DFT-PBEsol run on CoCuGaSb (Pmc21), +2% biaxial strain in the (001) plane, other dimensions held finished: mean distance to the closest neighbouring atom = 2.453 angstrom, shortest Ga–neighbor distance in the first coordination shell = 2.371 angstrom, maximum first-shell bond length around gallium = 2.601 angstrom